Computed values

r2SCAN+U gives copper(III) oxide (Cu2O3) in R-3c, No. 167 an elastic shear modulus of 97 GPa and an E-modulus of 251 GPa. r²SCAN gives Ti5B8N in R-3m, No. 166 an elastic shear modulus of 231 GPa and an E-modulus of 536 GPa. the RPA on formation and cohesion (on r2SCAN's orbitals) predicts that indium bismuthide (InBi) in P4_2/mnm, No. 136 has an energy of formation from the elements within the RPA of 0.08 eV/atom and an E_coh (RPA) of 2.41 eV/atom. r²SCAN gives HgCeRbO3 in C2/m, No. 12 an average volume per atom of 20.9 Å^3/atom. r2SCAN+U gives TaTiO4 in P2_1/c, No. 14 (remark: the magnetic order is undecided) a net magnetization of 0.17 μB/atom. r²SCAN gives MnDySi in Cmcm, No. 63 (remark: 4f moments left out) a net magnetization of 0.00 μB/atom. r2SCAN+U gives Fe2OF4 in Amm2 a formation enthalpy of -2.35 eV/atom. r2SCAN+rVV10 gives Y2SeF4 in R-3m, No. 166 a net magnetization of 0.00 μB/atom. r2SCAN+DMFT at 600 K with a fixed double counting predicts that AlMn4Nb2Ti in P4/mmm, No. 123 (double counting: fixed, bands: r2scan, kelvin: 600) has a magnetic-ion contribution to the states at the poorer edge of the DMFT gap (0 if there is no gap or a wide band sets it) of 0.00 %. r2SCAN+rVV10 predicts that Sn3S5 in P2_1/m, No. 11 has a formation enthalpy of -0.51 eV/atom. r²SCAN predicts that the (110) surface of VBO4 in C222_1, No. 20 has a surface energy γ of 0.27 J/m^2. r2SCAN+rVV10 gives Ni2CoTiSb4 in P2/m, No. 10 a net magnetization of 0.00 μB/atom. r²SCAN gives SnAlMn4Ge in P6/mmm, No. 191 a maximum local moment m_max of 3.29 μ_B, a magnetisation μ0M of 0.00 T, an absolute DOS spin polarization at EF of 0.00 % and a magnetic energy difference ΔE = E_other − EFM (lowest-energy other order) of -100 meV per magnetic atom. r2SCAN+U gives LuMnO5B in P-1, No. 2 a formation enthalpy of -2.80 eV/atom. PBEsol predicts that the (101) surface of Mo4CH2 in Pbam has a surface energy γ of 2.88 J/m^2. r2SCAN+rVV10 gives ZrCr2MgTe5 in Cm, No. 8 a density ρ of 6.10 g cm⁻³, a ΔE vs. competing phases of 49 meV atom⁻¹, a cohesive energy (E_coh) of 3.80 eV/atom and a Fermi-level density of states of 0.29 per eV per atom. rev-vdW-DF2 predicts that InBiTe2 in R-3m, No. 166 has a density ρ of 7.16 g cm⁻³, a ΔE vs. competing phases of -13 meV atom⁻¹ and a Fermi-level density of states of 0.02 per eV per atom. r2SCAN+rVV10 gives MgLiKTe2 in I-4m2, No. 119 a net magnetization of 0.00 μB/atom. r2SCAN+U predicts that Y2FeMoO6 in P21/c has a bulk elastic modulus of 190 GPa. r²SCAN predicts that Pd5Se8 in F-43m, No. 216 has a formation enthalpy of -0.30 eV/atom. r²SCAN gives the (102) surface of MoOs8Ir in Amm2 a surface energy γ of 3.61 J/m^2. r²SCAN gives the (20-23) surface of Nb2Mn3Be in P63/mmc a surface energy γ of 2.48 J/m^2. r²SCAN predicts that Ti3Sn in Pm-3n has an elastic shear modulus of 69 GPa and an E-modulus of 173 GPa. r2SCAN+U gives Ni2VO7As in Cc, No. 9 a net magnetization of 0.00 μB/atom.